With PBEsol, we obtain for C$_{6}$Ge$_{5}$Si in P31m a static dielectric constant of 11.0.
With PBEsol, we obtain for GeO$_{8}$SiSn$_{2}$ in Imm2 a static dielectric constant of 22.4.
With PBEsol, we obtain for GeN$_{8}$Si$_{4}$Zr in F$\bar{4}$3m a static dielectric constant of 15.1.
With PBEsol, we obtain for TiSiC2 in P63mc (remark: doubtful) a static dielectric constant of 24.4.
Calculations on wurtzite cadmium monosulfide with PBE (remark: doubtful) yield a static dielectric constant of 10.0. When CdS (P63mc) is measured, the static permittivity is 9.1 (hexagonal, 298 K).
Calculations on Ge$_{2}$HfO$_{8}$Ti in I$\bar{4}$m2 with PBE yield a static dielectric constant of 24.6.
With PBE, we obtain for sulvanite-type Cu3NbS4 in P-43m a static dielectric constant of 6.6.
With PBE, we obtain for H$_{3}$Li$_{4}$N$_{3}$Zn in Imm2 a static dielectric constant of 11.9.